DFT results

[r²SCAN] HfZrCu4Al2 [P-6m2]: mean interband ε″ (800–2500 nm) = 19
[r²SCAN+rVV10] orthorhombic Bi3RhSr [Pmn2_1]: mean interband ε″ (800–2500 nm) = 31
[r²SCAN] orthorhombic Al5PdNiLa [Imm2]: mean interband ε″ (800–2500 nm) = 27
[r²SCAN] orthorhombic WV6Ge [Amm2]: mean interband ε″ (800–2500 nm) = 53
[r²SCAN] tetragonal BiSn2Pt9 [P4/mmm]: mean interband ε″ (800–2500 nm) = 20
[r²SCAN] orthorhombic NiMgSi3 [Cmmm]: mean interband ε″ (800–2500 nm) = 25
[r²SCAN] tetragonal Au2PdMn [P4/mmm]: mean interband ε″ (800–2500 nm) = 24
[r²SCAN+rVV10] monoclinic ScCuRbSe3 [P2_1/m]: mean interband ε″ (800–2500 nm) = 4.3
[r²SCAN] Ti3CrMn4 [P4/mmm]: mean interband ε″ (800–2500 nm) = 37
[r²SCAN+rVV10] orthorhombic CdHg3H4 [Immm]: mean interband ε″ (800–2500 nm) = 13
[r²SCAN] orthorhombic GaAu3Cu2 [Cmmm]: mean interband ε″ (800–2500 nm) = 22
[r²SCAN+rVV10] tetragonal Bi4Au3CaBa2 [P-4m2]: mean interband ε″ (800–2500 nm) = 15
[r²SCAN] tetragonal AgPd6Ge [P4/mmm]: mean interband ε″ (800–2500 nm) = 45
[r²SCAN] orthorhombic Sn3Pt2Ba3 [Cmcm]: mean interband ε″ (800–2500 nm) = 23
[r²SCAN] tetragonal Al4Ag8Sr [I4/mmm]: mean interband ε″ (800–2500 nm) = 43
[r²SCAN] tetragonal CuPt4Ba2As3 [P-4m2]: mean interband ε″ (800–2500 nm) = 18